{"compound": "ordered Mg0.5Zn0.5Se", "space_group": "P-4m2, #115", "system": "Mg-site P, ordered alloy, under the most favorable growth conditions for the defect, Δμ_P = 0 eV and Δμ_Mg = -2.6 eV relative to the elemental phases", "method": "r2SCAN+rVV10 with HSE06 band edges", "remark": "not checked against measurements", "formation energy with Fermi level at valence band top (charge +2) [eV]": -0.02, "formation energy with Fermi level at valence band top (charge +1) [eV]": 0.62, "formation energy with Fermi level at valence band top (charge 0) [eV]": 2.38, "formation energy with Fermi level at valence band top (charge -1) [eV]": 4.80, "formation energy with Fermi level in mid gap [eV]": 2.09}
{"compound": "clausthalite (lead(II) selenide)", "system": "Pb-site Er, Δμ_Er = 0 eV, Δμ_Pb = 0 eV, relative to the elemental phases", "method": "r2SCAN+rVV10 with HSE06 band edges + a hydrogenic model with r2SCAN's band mass", "remark": "the guest's 4f shell is frozen; not checked against measurements", "formation energy with Fermi level at valence band top (charge 0) [eV]": -3.26}